Calculated properties

Hf0.5Zr0.5O2 + 18.8 at.% Dy (cation basis), orthorhombic Pbca, antipolar, with 4.69% of O sites empty to balance the dopant charge, zero external stress, random alloy modelled by one Hf13Zr13Dy6O61 SQS | DFT (PBEsol) (remark: not checked against measurements; the polar phase is strongly distorted; a more distorted form of the stress-free polar phase is lower; the antipolar phase is strongly distorted; a more distorted form of the stress-free antipolar phase is lower) | energy relative to the polar Pca21 phase -20.0 meV per formula unit